Crystal	Symmetry	Method	Remark	Result
Sc4Ti2Cu8Be12Zn3	I4/mmm	r2SCAN meta-GGA	-	density ρ 5.17 g/cc; decomposition energy (negative if stable) 28 meV per atom; E_coh 3.91 eV per atom; D(EF) 0.38 per eV per atom
MgZnSi2N4	P2_1	HSE06 hybrid DFT	-	calculated min. direct gap 5.52 eV; density ρ 4.02 g/cc; decomposition energy (negative if stable) -1 meV per atom
LiPd2Al	I4/mmm	r²SCAN+rVV10	-	volume 13.2 Å³ per atom
BeGaAsTe	R3m	G0W0 with spin-orbit coupling	-	calculated E_gap 1.79 eV
Dy5Cr(BO3)6	P-3	r2SCAN meta-GGA	4f moments left out; the magnetic order is undecided	largest atomic magnetic moment 2.48 μ_B; volume magnetization μ0M 0.10 T; energy gain of the FM state over the most stable alternative spin configuration 0.0 meV per magnetic atom
Zr3WRe5	Cmcm	r2SCAN meta-GGA	-	calculated E_gap 0.00 eV
ScZr5GeN2Te	Pmmn	a learned potential, on slabs that it relaxed and DFT didn't	-	average surface energy of the equilibrium crystal shape from slabs relaxed with a machine-learned potential rather than DFT 1.72 J m-2; percentage area of the dominant form in the equilibrium habit, from slabs optimised with a machine-learned interatomic potential and not DFT 25 %; flatness of the Wulff construction from slabs optimized with a machine-learned interatomic potential and not with DFT 1.31; elongation of the Wulff polyhedron based on surface slabs relaxed by a machine-learned force field instead of DFT 1.17; Wulff shape sphericity (MLIP-relaxed slabs, no DFT relaxation) 0.93
GdBi30CrSe40S8	P1	r²SCAN+rVV10	-	G 17 GPa; Young's modulus E 43 GPa
potassium hexafluorovanadate(V)	Ia-3	HSE06 hybrid DFT	-	calculated min. direct gap 5.20 eV
Hf5TiC6	P-3m1	r2SCAN meta-GGA	-	ΔEf -1.04 eV per atom
YPaO4	C2/m	HSEsol	-	volume 12.5 Å³ per atom
HfTi2C2(0001) surface	P-3m1	r2SCAN meta-GGA	-	E_surf 1.75 J m-2